With rev-vdW-DF2, we obtain for adsorbed SiH<sub>4</sub> on the silicon-terminated (111) surface of C54-phase TiSi<sub>2</sub> already bearing 17.6 titanium adatoms per square nanometer (lateral cell area: 1.36 nm²) (remark: an adsorbed state may be short-lived; it may split as it lands) a smallest bond length between Si of the adsorbate and Ti of the surface of 2.75 angstrom, a smallest bond length between H of the adsorbate and Ti of the surface of 2.14 angstrom and a longest intra-adsorbate Si-H bond length of 1.53 angstrom.